DFT results

At the SCAN level, Na3BiSe4 (space group I-42m) shows a calculated band gap of 1.09 eV.
According to MS2, ScGeSbSe4 (space group R3m) has a calculated band gap of 0.24 eV.
At the HSE level, Sn2LiI5 (space group C2) (+1% uniaxial strain along [100]) shows a calculated band gap of 1.72 eV.
According to HSE, Ni2PtCo (space group F222) has a calculated band gap of 0.00 eV.
At the r2SCAN+D3(BJ) level, pyrochlore V2Lu2O7 shows a calculated band gap of 0.00 eV.
At the HISS level, CuSiS3 (space group Pmma) shows a calculated band gap of 0.00 eV.
According to M05-2X, BaB2SiTe6 (space group P1) has a calculated band gap of 4.23 eV.
According to HSE, Al4CuAg2Ir (space group P3m1) (+0.8% uniaxial strain along [11-20]) has a calculated band gap of 0.00 eV.